{"compound": "tetragonal PbAl₂HfO₆", "space_group": "#123", "method": "r²SCAN", "average electron effective mass [m₀]": 0.56}